[DFT-LDA] Co₂NiPt₃ [P3m1, #156]: density of states within about 0.2 eV of the Fermi level = 1.151 states/eV per atom, spin polarisation near the Fermi level = -62.50 %, largest spin moment on one atom = 1.906 μB
[DFT (PBEsol)] EuCa₆ [R3̄, #148] (remark: doubtful: the average over energy may be far from the value at the Fermi level itself, and can even change the other way): density of states within about 0.2 eV of the Fermi level = 1.387 states/eV per atom
[LAK] BaCaBiBr [R-3m]: energy of formation = -1.61 eV per atom
[r2SCAN meta-GGA] Cu₂CoSn [F4̄3m, #216]: density = 9.522 g/cm³, mean distance to the nearest neighbour = 2.584 Å, lattice constant a = 5.968 Å, mean distance from the Cu site to its 8 nearest neighbours = 2.584 Å
[HSE06+D3] CClF₃ [Cmc2₁, #36], 4.5 GPa: calculated band gap = 8.79 eV
[r2SCAN meta-GGA] Cd₄OS₃ [Pmn2₁, #31], uniaxially strained by +3% along [100]: hole mass (harmonic mean over directions) = 0.413 m_e, energy relative to the unstrained cell = 2.934 meV/atom, uniaxial stress, positive in tension = 1.391 GPa
[MACE-MPA-0 (machine-learned potential)] LaV₂Si₂C [P4/mmm, #123]: shear modulus (Hill average) = 88.47 GPa, Young's modulus (Hill average) = 220.9 GPa, elastic constant C11 = 284.1 GPa, elastic constant C12 = 111.3 GPa, elastic constant C13 = 78.13 GPa, elastic constant C33 = 230.1 GPa
[r2SCAN meta-GGA] CaHfSiGeO7 [P1]: volume = 12.8 Å³ per atom
[mBEEF] Na₃NiO₂ [P4₂/mnm, #136]: largest spin moment on one atom = 0.866 μB
[N12] Ca2CoTeO6 [P21/c], spins alternating (001) planes (remark: doubtful: it includes the strain energy of another functional's geometry): energy relative to the ferromagnetic start = -4.08 meV per Co atom
[r2SCAN+rVV10] Pb₄MnSe₂Te₃ [I4mm, #107] (remark: not the ground state): volume = 30.4 Å³ per atom
[r2SCAN meta-GGA] RuFe₈ [I4/mmm, #139]: density of states within about 0.2 eV of the Fermi level = 1.074 states/eV per atom, spin polarisation near the Fermi level = -39.14 %, largest spin moment on one atom = 2.651 μB
[GLLB-SC] BaCu2SnS4 [I222], at 4 GPa: calculated smallest direct gap = 2.181 eV [experimental value: BaCu2SnS4 (trigonal, P31) at ambient pressure: band gap 1.96 eV]
[evGW0@r2SCAN] Pb₅CdS₃Te₃ [P3m1, #156]: calculated smallest direct gap = 0.726 eV, median energy of the optical transitions = 2.849 eV
[DFT (PBEsol)] Tl₂SCl₄Br₂ [I4/mmm, #139]: volume = 26.0 Å³ per atom
[HSE06 hybrid DFT] Tm₂O₂Te [P3̄m1, #164] (remark: doubtful: the run may have ended in a false, metastable or unconverged electronic or spin state): density of states within about 0.2 eV of the Fermi level = 1.016 states/eV per atom, spin polarisation near the Fermi level = -88.63 %, largest spin moment on one atom = 1.672 μB
[HSE06 hybrid DFT] HfTiMoPd [P4mm, #99]: calculated band gap = 0.00 eV
[optB88-vdW] AuRhS₂ [P2/c, #13]: shear modulus (Hill average) = 32.52 GPa, Young's modulus (Hill average) = 88.56 GPa, Poisson's ratio (Hill average) = 0.361, longitudinal speed of sound in a polycrystal = 4.353 km/s, transverse speed of sound in a polycrystal = 2.027 km/s
[PET-MAD-S 1.6 (machine-learned potential)] CsKGa2Pb2 [P4mm] (remark: doubtful: it relaxed to a cell whose proportions differ from the given one's by over 8%): volume = 34.9 Å³ per atom
[HSE06+D3(BJ)] Pt₃Se₄Te₂ [Cm, #8], 1.5 GPa: density of states within about 0.2 eV of the Fermi level = 0.199 states/eV per atom
[PET-OMat-S (machine-learned potential)] Y3Au4As4 [Immm]: energy of formation = -0.67 eV per atom
[HSE06 hybrid DFT] Ca3AsBrCl2 [P4/mmm], on the lattice of Ca3PBrCl2: calculated smallest direct gap = 2.568 eV, shear modulus (Hill average) = 27.88 GPa, Young's modulus (Hill average) = 69.13 GPa, elastic constant C11 = 100.6 GPa, elastic constant C12 = 13.70 GPa, elastic constant C13 = 15.44 GPa
[r2SCAN meta-GGA] ordered Mg₀.₂Hg₀.₈Se₀.₂Te₀.₈ [R3m, #160]: calculated band gap = 0.00 eV
[r2SCAN meta-GGA] Mn3Ru4Zn [R-3m], on the lattice of Ta3Ru4Zn (remark: doubtful): net moment = 1.08 μB per atom
[MACE-MPA-0 (machine-learned potential)] ordered Hf₂TiSi₀.₅Ge₁.₅ [Amm2, #38], uniaxially strained by +1.2% along [100]: volume = 17.8 Å³ per atom
[DFT (PBEsol)] Lu3O [P63/mcm], +1.6% biaxial strain in the (10-10) plane: volume = 21.2 Å³ per atom
[DFT (PBEsol)] Ti₆Cd₂C [Fm3̄m, #225]: energy of formation = -0.24 eV per atom
[HSE06 hybrid DFT] PdAgZnAl [P4/nmm, #129]: calculated band gap = 0.00 eV
[HSE06 hybrid DFT] RhCu₆Pt [P6̄m2, #187]: calculated band gap = 0.00 eV
[DFT (PBEsol)] Hf3NbC3N [Amm2], on the lattice of Hf3ZrC3N: density of states within about 0.2 eV of the Fermi level = 0.279 states/eV per atom
[MACE-MPA-0 (machine-learned potential)] TiMnCo₂ [P4/mmm, #123]: volume = 12.4 Å³ per atom
[LDA+SOC] Kr [Fm3̄m, #225], 6 GPa: mean electron mass = 0.34 electron masses [experimental value: Kr (solid, Fm-3m) at ambient pressure: electron mass 0.5 m_e (from Wannier series of methyl iodide impurity, impurity absorption spectra)]